Simulation summary

## C atom adsorbed on the Ir(100) surface
rev-vdW-DF2 results
nearest-neighbour C_ads–Ir_surf distance: 2.04 Å